DFT results

PBEsol gives orthorhombic IrPRu in Pnma, #62 an average volume per atom of 13.5 Å^3/atom. r2SCAN gives BaLa2Al2Si2 in Imm2 a theoretical density of 4.53 g/cc, a cohesive energy of the solid of 4.37 eV/atom and a Fermi-level density of states of 0.521 per eV per atom. r2SCAN predicts that tetragonal Ba2LiLuSi2 in P-4m2, #115 has a net spin moment of 0.00 Bohr magnetons per atom. PBEsol predicts that ZrO2: monoclinic ZrO2 with 1 N, 1 Ti and 1 H added, and 1 Zr removed, in charge state −2, structure ff30d3 has an energy referenced to the starting point of -2.07 eV.